First-principles data

We ran PBE0-D3(BJ) on the gas-phase reaction Se(iPr)Cl → SeCl + iPr and found that its Se-C distance to the leaving ligand in the reactant is 1.961 Å, its total Wiberg-Mayer bond order to the leaving ligand is 0.95, its relaxed force constant of the bond that breaks is 216 N/m, its Bader charge on the leaving ligand in the reactant is 0.02 e and its electronic dissociation energy to unrelaxed fragments is 294 kJ/mol.

When the gas-phase reaction Se(CF3)Cl → SeCl + CF3 is calculated with PBE0-D3(BJ), the Se-C distance to the leaving ligand in the reactant is 1.968 Å, the total Wiberg-Mayer bond order to the leaving ligand is 0.92, the relaxed force constant of the bond that breaks is 238 N/m, the Bader charge on the leaving ligand in the reactant is -0.18 e and the electronic dissociation energy to unrelaxed fragments is 258 kJ/mol.

We ran PBE0-D3(BJ) on the gas-phase reaction Se(nPr)2 → Se(nPr) + nPr and found that its Se-C distance to the leaving ligand in the reactant is 1.950 Å, its total Wiberg-Mayer bond order to the leaving ligand is 0.99, its relaxed force constant of the bond that breaks is 248 N/m, its Bader charge on the leaving ligand in the reactant is -0.07 e and its electronic dissociation energy to unrelaxed fragments is 309 kJ/mol.